Simulation summary

## NaAlHfPbO6 [R3]
DFT-LDA results
formation energy referenced to the R3 phases of NaAlPb2O6 and NaAlHf2O6: 8.697 meV/atom